Simulation summary

[DFT-LDA] layered hexagonal (held flat) GaN with Mg on 25% of the cation sites and Ta on 12.5% of the cation sites, stress-free, one quasi-random Ga30Mg12Ta6N48 cell (remark: not checked against measurements): relative energy with respect to the wurtzite phase = 195.3 meV per formula unit